Calculated properties

- La2BN3 (space group Pmmn): DFT (r2SCAN) formation energy from the elements -1.48 eV atom⁻¹
- Y$_3$CuO$_5$ (space group P31m): DFT (r2SCAN) density 4.96 g cm⁻³, formation energy ΔE$_{cp}$ relative to the most competing phases 86 meV per atom, E$_{coh}$ per atom 6.61 eV atom⁻¹
- ZnGeF$_4$ (space group P2$_1$/c): DFT (r2SCAN) computed band-gap energy 4.61 eV
- CsPbBi (space group Pnma): DFT (r2SCAN) density 6.26 g cm⁻³, formation energy ΔE$_{cp}$ relative to the most competing phases 36 meV per atom, E$_{coh}$ per atom 2.31 eV atom⁻¹